Simulation summary

Q: What does PBEsol give for Au1 In1 (P6₃/mmc)?
A: The density of states N(E) averaged over approximately EF ± 0.4 eV is 0.427 states/eV per atom, the shear modulus (VRH average) is 11.85 GPa, the Young's modulus E in the Hill approximation is 34.06 GPa, the elastic modulus C11 is 91.52 GPa, the elastic modulus C12 is 88.01 GPa and the elastic modulus C13 is 81.25 GPa.

Task: estimate the PBEsol result for Ga1 Mg1 Zn2 (C2/m).
Answer: bulk modulus B 62 GPa

Q: What does AM05 give for VRu3 (Pm-3m) (remark: doubtful: it includes the strain energy of another functional's geometry)?
A: The E_form is -0.06 eV/atom.

Q: What does HSE06+D3(BJ) give for Br1 O1 Sm1 (P4/nmm)?
A: The net spin moment is 1.67 Bohr magnetons per atom.